compound; space group; functional; shear modulus G [GPa]; Young's modulus [GPa]; Poisson's ratio; mass density [g/cc]; B [GPa]; elastic anisotropy index Aᵁ
Ca3AgIn; Cmcm; r²SCAN; 17.4; 43.8; 0.26; 3.79; 30.1; 0.92
SrBiVO5; P-1; r²SCAN; 26.7; 65.9; 0.23; 5.59; 38.7; 2.8
Sn3Sb2Se6; P-3; r²SCAN+rVV10; 12.1; 32.3; 0.34; 5.56; 33.4; 1.9
MnRh5; Cmmm; r²SCAN; 132; 332; 0.26; 11.5; 230; 0.39
Y2Co(SO4)2(TeO3)2; P-1; r²SCAN+U; 29.4; 73.5; 0.25; 4.52; 42.9; 1.8
Ti4FeCo5; P4/mmm; r²SCAN; 96.5; 243; 0.26; 6.94; 167; 0.03
ZrCu4Al; F-43m; r²SCAN; 47.7; 129; 0.36; 7.49; 149; 1.5
LaRh2GaGe; I4mm; r²SCAN; 63.0; 161; 0.27; 8.61; 118; 0.23